Simulation summary

| compound | symmetry | case | method | remark | Hf-177 isotropic HFCC [MHz] | ¹⁷⁷Hf anisotropic hyperfine parameter b (A∥ = a + 2b) [MHz] |
|---|---|---|---|---|---|---|
| monoclinic HfO$_{2}$ | P2$_{1}$/c | F$_{\mathrm{O}}$-Ca$_{\mathrm{Hf}}$ complex, charge 0, spin 1/2, on the O site with 3 Hf at a mean 2.08 Å, about C1 symmetry, nucleus: Hf with 7 O at 1.98 to 2.30 Å, 2.12 Å from the atom with the most spin | PBEsol on HSE06 geometries | this charge is never the stable one; the isotropic part lacks core polarization | -14.7 | 2.41 |
| ZrHfO$_{4}$ | Pc | W$_{\mathrm{Hf}}$-N$_{\mathrm{O}}$ complex, polar orthorhombic phase, Hf and Zr in alternate (001) planes, charge -1, spin 1, on the O site with 2 Hf and 2 Zr at a mean 2.19 Å, about C1 symmetry, nucleus: Hf with 6 O at 2.06 to 2.24 Å and 1 N at 2.19 Å, 3.42 Å from the atom with the most spin | PBEsol on HSE06 geometries | hardly checked against measurements for such a metal; the isotropic part lacks core polarization | 14.4 | 0.57 |